{"formula": "Re(0001) with 3.8 Cl per nm² on its terrace", "case": "etch step *ReCl2 + *Cl → ReCl3(g) (the Re is an adatom, and takes Cl from the terrace), 1.05 nm² cell", "xc": "r2SCAN+rVV10", "remark": "not checked against measurements; the open-shell product is less sure", "reaction energy (to the separated products) [eV]": 6.26, "desorption energy of the gaseous product [eV]": 5.39}
{"formula": "otherwise H-covered Ge(001)-2×1", "case": "reaction PH2* + H* → PH* + H2(g) (elimination from an adsorbed fragment; the group's H leaves with the other site's H) at neighbouring atoms of two dimers in one row (Ge-PH2 and Ge-H), 2.56 nm² cell", "xc": "rev-vdW-DF2//r2SCAN+rVV10", "remark": "not checked against measurements; its electronic state is in doubt; the path's product lies well above the lowest", "reaction energy (to the separated products) [eV]": 1.91, "reaction energy (to the adsorbed products, before desorption) [eV]": 1.87, "desorption energy of the gaseous product [eV]": 0.04}
{"formula": "amorphous Al2SiO5", "case": "reaction Si-O + HCl → Si-Cl + H-O of one molecule with one Si-O bond, at one 1.57 Å bond picked for a low transition state, with the attacked Si bonded to 4 O, and the leaving O to 1 Si and 1 Al at an angle of 134° to the bond", "xc": "rev-vdW-DF2 on r2SCAN+rVV10 geometries", "remark": "the same calculation in r2SCAN+rVV10 missed its lab check on reaction energies; a learned potential made the glass; other bonds change too; the search is unsure in glasses with a metal; the attacked bond doesn't fully break; includes a lasting rearrangement of the glass", "reaction energy (from the free gas and the empty glass, negative if favourable) [eV]": 0.28}
{"formula": "amorphous La2O3", "case": "reaction La-O + HCl → La-Cl + H-O of one molecule with one La-O bond, mean over 3 typical bonds", "xc": "rev-vdW-DF2 on r2SCAN+rVV10 geometries", "remark": "the same calculation in r2SCAN+rVV10 missed its lab check on reaction energies; a learned potential made the glass; the search is unsure in glasses with a metal; at some sites the attacked bond doesn't fully break; at some sites it includes a lasting rearrangement of the glass", "reaction energy (from the free gas and the empty glass, negative if favourable) [eV]": -1.39}